Computed values

Task: estimate the harmonic transition-state theory on optB88-vdW//rev-vdW-DF2 result for the reaction Ni(iPr-dad)* + O* → Ni(CH3CH(CH3)NCHCHNC(CH3)CH3)* + OH* on Ni(111) (iPr-dad: 1,4-diisopropyl-1,4-diazabutadiene) (remark: the same calculation in rev-vdW-DF2 missed its lab check on barriers).
Answer: log10 of the forward rate constant in s⁻¹ at 200 °C, per site at unit coverages 3.8, log10 of the forward rate constant in s⁻¹ at 300 °C, per site at unit coverages 5.4, log10 of the forward rate constant in s⁻¹ at 400 °C, per site at unit coverages 6.6 and base-10 logarithm of the per-site reverse rate constant in s⁻¹ at 300 °C and unit coverages 6.2